First-principles data

| Formula | System | Method | Remark | Result |
|---|---|---|---|---|
| densified vitreous SiO₂ | reaction Si-O + HF → Si-F + H-O of one molecule with one Si-O bond, a single typical 1.63 Å bond between the attacked Si (bound to 4 O) and the leaving O (bound to 2 Si, bond angle 131°) | PBE0-D3(BJ) on r2SCAN+rVV10 geometries | barely checked against measurements; the glass is a bond-switching model; probably about 0.2 eV too low, to judge by coupled cluster on molecules; the highest of 2 saddles | transition-state energy (relative to the free gas and the empty glass) 1.22 eV; activation barrier (from the molecule's lowest state beside the bond) 1.45 eV |
| gaseous PEt2 | - | PBE0-D3(BJ) | - | dipole moment 1.58 D; HOMO energy -5.89 eV; calculated HOMO-LUMO gap 3.78 eV; zero-point energy 344.2 kJ/mol; standard entropy at 298 K 353 J/(mol K); harmonic wavenumber of the strongest infrared band 3121 cm-1 |
| Cu2O(100) with 5.6 bridging OH per nm² (a model of copper's native oxide) | reaction HfCl4 → HfCl3* + Cl* (with one of the surface's OH pulled off it and onto the Hf), 1.43 nm² cell, gas at 10 Pa | transition-state theory on optB88-vdW//r2SCAN+rVV10 | r2SCAN+rVV10 missed its lab check on sticking probabilities; a lower path may exist | log10 of the rate constant of the reaction from the adsorbed state in s⁻¹ (250 °C) 7.9 |
| the aqueous half-reaction [MoOCl2(OH)2(H2O)]⁻ + e⁻ ⇌ [MoCl2(OH)4]²⁻ | - | LC-ωPBE-D3(BJ)/SMD//B3LYP-D4 with no outer waters and a literature proton hydration energy | the same calculation in ωB97M-V/SMD missed its lab check; the method's mean absolute error on like measurements is 0.44 V | standard reduction potential vs SHE -0.77 V |